First-principles data

DFT (r2SCAN) predicts that La5Pd2Ge5 (C2/m) has an Im ε_inter at ħω = 3 eV of 13 and an Im ε_inter at ħω = 5 eV of 8.4.

DFT (r2SCAN) predicts that monoclinic Ba2Sr(BO3)2 (C2/m, monoclinic) has a density of states effective mass for electrons of 0.69 m0, a conduction band effective density of states N_c at room temperature of 1.4e+19 per cm³, an energy separation between the two lowest conduction bands of 1.06 eV, a m_h of 2.9 m0, a hole density-of-states effective mass of 5.4 m0 and an effective DOS N_v (T = 300 K) of 3.2e+20 per cm³.

r²SCAN+rVV10 gives triclinic KZrCl14 (P1, triclinic) an energy above the convex hull of 82 meV atom⁻¹, a cohesive energy of the solid of 2.60 eV per atom and a mass per unit volume of 2.20 g/cc.

DFT (r2SCAN) gives orthorhombic BaMgZnV2O8 (Iba2, orthorhombic) a cell volume per atom of 12.5 Å³/atom.

DFT (r2SCAN) gives orthorhombic Pd5In2Ge (Pbam, orthorhombic) a lightness (L*) of 79, a redness (a*) of 0.00, a b* of 7 and a chroma C* of 7.

DFT (r2SCAN) predicts that K2TlGa3F12 (R-3m) has a formation energy of -2.87 eV per atom.

r²SCAN+rVV10 predicts that tetragonal Tl2Ac2Ti3O10 (I4/mmm, tetragonal) has a ΔE(VB1–VB2) of 0.00 eV.

r²SCAN+U gives Cs2UTeI5 (I4mm) an energy above the convex hull of 126 meV atom⁻¹ and a mass per unit volume of 4.94 g/cc.

DFT (r2SCAN) predicts that Ni2IrCu2Zn2 (C2/m) has an Im ε_inter at ħω = 3 eV of 12 and an Im ε_inter at ħω = 5 eV of 7.0.

r²SCAN+rVV10 shifted to the HSE06 gap predicts that triclinic C17H8Fe2O5 (P-1, triclinic) has a 589 nm refractive index along an indicatrix axis inclined at 22° to b of 1.97, a refractive index at 589 nm at 20° to the c axis of 2.08 and a refractive index at 589 nm for light polarized at 43° to a of 2.29.

DFT (r2SCAN) gives RuAl4 (Cm) a real part of the dielectric constant at a wavelength of 633 nm of 12 and an imaginary relative permittivity (2nk) at 633 nm of 19.

hybrid DFT (HSE06) gives TaNb2Se2S4 (P3m1) a theoretical electronic band gap of 0.00 eV.

DFT (r2SCAN) gives monoclinic Cu6Au3Zn (P21/m, monoclinic) a DOS at the Fermi level of 0.28 per eV per atom.

DFT (r2SCAN) predicts that hexagonal Sr3(BO3)As (P63/mmc, hexagonal) has a m_e* of 0.29 m0.

DFT (r2SCAN) gives tetragonal MnCoPt2 (P4/mmm, tetragonal) a net spin moment of 0.00 μB per atom.

DFT (r2SCAN) predicts that MgSc2Hf3N6 (C2/m) (remark: metallic, and in good metals electrons carry most of the heat) has a K/μ of 1.31, a longitudinal elastic wave velocity (v_l) of 7.21 km s⁻¹, a transverse elastic wave velocity v_t of 4.44 km s⁻¹, a mean sound speed of 4.89 km s⁻¹, a Debye temperature (Θ_D) of 648 K and a minimal lattice thermal conductivity (k_min) of 1.8 W/(m·K).

DFT (r2SCAN) gives Cu6IrO8Cl (Fm-3m) a m_e* of 3.70 m0.

r²SCAN+rVV10 predicts that Tl2CeAg2Te4 (C2/m) has a density of states effective mass for electrons of 22 m0, a conduction band effective density of states N_c at room temperature of 2.5e+21 per cm³, an energy separation between the two lowest conduction bands of 0.01 eV, a m_h of 0.77 m0, a hole density-of-states effective mass of 1.2 m0 and an effective DOS N_v (T = 300 K) of 3.4e+19 per cm³.

DFT (r2SCAN) predicts that tetragonal MgSc2Se4 (I-42d, tetragonal) has a formation energy of -1.76 eV per atom.

DFT (r2SCAN) gives tetragonal ScCoIr2B (P4/mmm, tetragonal) a Co quadrupolar coupling constant C_Q (absolute value) of 42.7 MHz, a highest Co NQR frequency of 9.15 MHz, an electric field gradient V_zz at B of 0.48 ×10²¹ V/m², an EFG asymmetry parameter η at the B site of 0.00, a B quadrupolar coupling constant C_Q (absolute value) of 0.473 MHz and a highest B NQR frequency of 0.237 MHz.

DFT (r2SCAN) gives orthorhombic Sr3Ag4Zn4 (Immm, orthorhombic) a lightness (L*) of 88, a redness (a*) of 0.00, a b* of 0.00 and a chroma C* of 0.00.

r²SCAN+U+rVV10 predicts that monoclinic FePdCl6 (C2/c, monoclinic) has a cell volume per atom of 23.0 Å³/atom.

r²SCAN+rVV10 shifted to the HSE06 gap gives Cs2La2PaSe6 (C2/m) an index of refraction at 589 nm for light polarized perpendicular to the ab-plane of 2.11, a n_b(589 nm) of 2.37 and a RI at 589 nm (along a) of 2.38.

DFT (r2SCAN) predicts that ZnGa4Al7 (P-3m1) has a bare intraband plasma frequency ħω_p of 10.48 eV, a lowest unscreened intraband plasma energy over electric-field directions of 10.43 eV, a lowest bulk plasmon energy of 14.89 eV, a localized surface plasmon resonance quality factor −ε_1/ε_2 at 633 nm of 2.3, a solar absorptance of an opaque sample of 8 % and a T_lum (film thickness 10 nm) of 7 %.